First-principles data

With PBEsol on HSE06 geometries, we obtain for In on Hf's site next to Ta on Hf's site in monoclinic HfO2 (P21/c) (charge +1, spin 1/2, about C1 symmetry, nucleus: Hf with 7 O at 2.03 to 2.20 Å, 2.14 Å from the atom with the most spin) (remark: the isotropic part lacks core polarization) an isotropic ¹⁷⁷Hf hyperfine coupling a of -13.0 MHz and an axial ¹⁷⁷Hf hyperfine coupling b (A∥ = a + 2b) of -0.38 MHz.
Calculations on the Al_Zr–H_i pair in ordered Hf0.5Zr0.5O2 (Pc, No. 7) (polar orthorhombic phase, Hf and Zr in alternate (001) planes, charge +1, spin 1/2, about C1 symmetry, nucleus: Hf with 7 O at 2.05 to 2.27 Å, 2.11 Å from the atom with the most spin) with HSE06 (remark: a lower, rearranged state exists; the isotropic part lacks core polarization) yield an isotropic ¹⁷⁷Hf hyperfine coupling a of -13.8 MHz and an axial ¹⁷⁷Hf hyperfine coupling b (A∥ = a + 2b) of -0.39 MHz.